DFT results

According to RPBE on rescaled r2SCAN geometries, the Al_Ru–Ti_Ru defect pair in Ru in #194 (96-site supercell, 3.77 Å apart, on lattice sites 3.79 Å apart, sharing 4 host neighbours) (remark: the same calculation in r2SCAN missed its lab check on indium's pairs in Cu and Ag) has a pair binding energy (positive when binding is favorable) of -0.034 eV.
According to r²SCAN, interstitial H paired with F sitting off-centre in the Mo vacancy in Mo in #229 (108-site supercell, 2.66 Å apart, sharing 2 host neighbours, F beside 5 Mo, H beside 4 Mo) (remark: not checked against measurements; may include binding to the vacancy beside F; the interaction reaches far, so further shells and periodic images may matter) has a pair binding energy (positive when binding is favorable) of 0.086 eV.
At the RPBE on r2SCAN+rVV10 geometries level, one Ga atom on free-standing monolayer 1H-MoTe2 with two Te vacancies, one in each face and as close as they can be (remark: the same calculation in r2SCAN+rVV10 missed its lab check; at its deepest site the atom has taken the place of one Mo, which it pushed off) shows an E_ads at the most favorable site, referenced to the isolated atom, positive for binding of 1.94 eV and an energy at the most stable site relative to an adatom on the pristine sheet of -1.18 eV.
At the RPBE on rescaled r2SCAN geometries level, the H-O interstitial pair in Rh in #225 (108-site supercell, 2.20 Å apart, sharing no host neighbours, H beside 3 Rh, O beside 4 Rh) (remark: not checked against measurements) shows a pair binding energy (positive when binding is favorable) of -0.086 eV.
According to rev-vdW-DF2 on r2SCAN+rVV10 geometries, Pb single atom on a free-standing 1H-MoTe2 monolayer with a single O-for-Te substitution in the top Te layer (remark: the same calculation in r2SCAN+rVV10 missed its lab check) has an E_ads at the most favorable site, referenced to the isolated atom, positive for binding of 1.41 eV and an energy at the most stable site relative to an adatom on the pristine sheet of -0.27 eV.
According to PBEsol on rescaled r2SCAN geometries, the Mo_Cu–Mo_Cu defect pair in Cu in #225 (108-site supercell, 2.37 Å apart, on lattice sites 2.53 Å apart, sharing 4 host neighbours) (remark: the same calculation in r2SCAN missed its lab check on indium's pairs in Cu and Ag; the interaction reaches far, so further shells and periodic images may matter) has a pair binding energy (positive when binding is favorable) of 1.091 eV.
At the RPBE-D3(0) on r2SCAN+rVV10 geometries level, one N atom on free-standing monolayer h-BN with a four-atom hole (one N and its three neighbours) (remark: barely checked against measurements) shows an adsorption energy E_ads at the most favourable site (referenced to the free atom, positive means bound) of 6.91 eV, a formation energy at the deepest site with ½ N2 as reference of -1.88 eV and an energy relative to an adatom on the pristine sheet, at its deepest site of -6.49 eV.
According to PBEsol on rescaled r2SCAN geometries, a pair of substitutional manganese (replacing aluminum) and interstitial hydrogen atoms in Al in #225 (108-site supercell, 3.35 Å apart, sharing 2 host neighbours, H beside 4 Al) (remark: not checked against measurements) has a pair binding energy (positive when binding is favorable) of 0.043 eV.